Calculated properties

| crystal | symmetry | case | functional | remark | result |
|---|---|---|---|---|---|
| Ba4SeTe3 | Cmmm | - | HLE17 | - | directionally averaged hole effective mass (harmonic mean) 0.606 m₀ |
| Rh<sub>2</sub>FeTi<sub>3</sub> (110) surface | P4/mmm | 8.2 Å film | HISS | doubtful: it includes the strain energy of another functional's geometry | surface energy γ 2.62 J m-2 |
| In<sub>3</sub>NAsSb | Cm | neutral indium vacancy (V<sub>In</sub>) (site 2 of 3), 36-atom cell, from the pure elements | r2SCAN+D3(BJ) | - | energy of formation 2.06 eV |
| Sn<sub>2</sub>Ge<sub>3</sub>Si<sub>7</sub> | Pm | neutral silicon vacancy (V<sub>Si</sub>) (site 4 of 7), 24-atom cell, from the pure elements | GGA-PBEsol | - | energy of formation 2.02 eV |
| Pt<sub>3</sub>W (001) surface | Pmmn | 9.7 Å film | HSEsol+SOC | - | theoretical band gap E<sub>g</sub> 0.00 eV |
| Ni<sub>3</sub>Pt<sub>4</sub>W<sub>2</sub> | - | (100) slab, about 8 Å thick (on the ordered crystal's own axes), with Cu for the outermost Ni | HSE03 | - | theoretical band gap E<sub>g</sub> 0.00 eV |
| ZnCd<sub>4</sub>O<sub>5</sub> (11-20) surface | R3m | 7.0 Å film | vdW-DF-C09 | - | ionization potential 5.66 eV |
| Zn<sub>3</sub>CuSr | Cmcm | - | optPBE-vdW | - | mean density of states in a window of roughly ±0.2 eV centred on E<sub>F</sub> 0.571 states/eV per atom |